Computed values

[PBEsol] zinc-blende aluminum phosphide [F-43m]: mean atomic volume = 20.4 Å3/atom
[r²SCAN] rock-salt indium monotelluride, -3% uniaxial strain along [001]: min. optical phonon freq. at Γ (imag. as negative) = 65.21 1/cm
[PBEsol] rock-salt zirconium nitride [Fm-3m]: heat of formation = -1.97 eV atom⁻¹ [measured: formation enthalpy = -368.4 kJ/mol (298 K)]
[r²SCAN] zinc-blende gallium bismuthide, +1.6% uniaxial strain along [001] (remark: doubtful: the k-mesh, or the interpolation on it, may be too coarse): density of states within about 0.2 eV of the Fermi energy = 0.068 states/eV per atom